First-principles data

YSeO₄F [#12] by r²SCAN -> specific heat at constant volume at 298 K 0.523 J g⁻¹ K⁻¹
Bi4V2O11 [P-1] by r²SCAN -> specific heat at constant volume at 298 K 0.305 J g⁻¹ K⁻¹
zinc manganese oxide Zn₂Mn₃O₈ [#12] by r²SCAN+U -> specific heat at constant volume at 298 K 0.551 J g⁻¹ K⁻¹
gadolinium tungsten oxide Gd₂W₄O₁₅ [#14] by r²SCAN -> specific heat at constant volume at 298 K 0.303 J g⁻¹ K⁻¹
scandium niobate (ScNbO₄) [#88] by r²SCAN -> specific heat at constant volume at 298 K 0.553 J g⁻¹ K⁻¹
jarosite-type RbFe₃Se₂O₁₄H₆ by r²SCAN+U -> specific heat at constant volume at 298 K 0.650 J g⁻¹ K⁻¹
Cd2TeSe [P-4m2] by r²SCAN+rVV10 -> specific heat at constant volume at 298 K 0.224 J g⁻¹ K⁻¹
Ca6TiO8 [Fm-3m] by r²SCAN -> specific heat at constant volume at 298 K 0.728 J g⁻¹ K⁻¹
barium yttrium nickel oxide BaY₂NiO₅ [#71] by r²SCAN+U -> specific heat at constant volume at 298 K 0.413 J g⁻¹ K⁻¹
Ca2ZrS4 [Pbam] by r²SCAN -> specific heat at constant volume at 298 K 0.534 J g⁻¹ K⁻¹
lanthanum beryllate (La₂Be₂O₅) [#15] by r²SCAN -> specific heat at constant volume at 298 K 0.426 J g⁻¹ K⁻¹
MoO₅P [#85] by r²SCAN+U+rVV10 -> specific heat at constant volume at 298 K 0.545 J g⁻¹ K⁻¹
BiSbSe3 [Pnma] by r²SCAN+rVV10 -> specific heat at constant volume at 298 K 0.214 J g⁻¹ K⁻¹
manganese(II) bromide (MnBr₂) [#164] by r²SCAN+U+rVV10 -> specific heat at constant volume at 298 K 0.337 J g⁻¹ K⁻¹
yttrium zinc fluoride YZnF₅ [#15] by r²SCAN -> specific heat at constant volume at 298 K 0.607 J g⁻¹ K⁻¹
A-site-ordered perovskite Fe₄Cu₃YO₁₂ by r²SCAN+U -> specific heat at constant volume at 298 K 0.547 J g⁻¹ K⁻¹
YNbRh₂Bi₂ intermetallic [#31] by r²SCAN -> specific heat at constant volume at 298 K 0.178 J g⁻¹ K⁻¹
titanium vanadium oxide TiV₂O₆ [#8] by r²SCAN+U -> specific heat at constant volume at 298 K 0.661 J g⁻¹ K⁻¹
Sm₂CoS₂O₁₄Te₂ [#2] by r²SCAN+U -> specific heat at constant volume at 298 K 0.411 J g⁻¹ K⁻¹
Co(HSeO₃)₂·2H₂O [#14] by r²SCAN+U+rVV10 -> specific heat at constant volume at 298 K 0.697 J g⁻¹ K⁻¹
Bi₂Ba₂O₂Te₃ [#12] by r²SCAN+rVV10 -> specific heat at constant volume at 298 K 0.191 J g⁻¹ K⁻¹
YKSiS₄ [#4] by r²SCAN -> specific heat at constant volume at 298 K 0.541 J g⁻¹ K⁻¹
SrNa₂P₄O₁₂ [#125] by r²SCAN -> specific heat at constant volume at 298 K 0.694 J g⁻¹ K⁻¹
cesium potassium aluminum antimonide Cs₆K₃AlSb₄ [#194] by r²SCAN+rVV10 -> specific heat at constant volume at 298 K 0.240 J g⁻¹ K⁻¹
BaCaSn [Pnma] by r²SCAN -> specific heat at constant volume at 298 K 0.247 J g⁻¹ K⁻¹
bismuth scandium selenide BiScSe₃ [#11] by r²SCAN+rVV10 -> specific heat at constant volume at 298 K 0.244 J g⁻¹ K⁻¹
KCO₂N₃ [#14] by r²SCAN -> specific heat at constant volume at 298 K 0.889 J g⁻¹ K⁻¹
cesium gadolinium sulfide CsGdS₂ [#166] by r²SCAN+rVV10 -> specific heat at constant volume at 298 K 0.267 J g⁻¹ K⁻¹
zirconium diselenide (ZrSe₂) [#11] by r²SCAN -> specific heat at constant volume at 298 K 0.285 J g⁻¹ K⁻¹
magnesium hafnium oxide MgHf₂O₅ [#63] by r²SCAN -> specific heat at constant volume at 298 K 0.329 J g⁻¹ K⁻¹
ordered Sr₀.₈Ca₀.₂O [#87] by r²SCAN -> specific heat at constant volume at 298 K 0.471 J g⁻¹ K⁻¹
manganese thiochromite (MnCr₂S₄) [#12] by r²SCAN -> specific heat at constant volume at 298 K 0.540 J g⁻¹ K⁻¹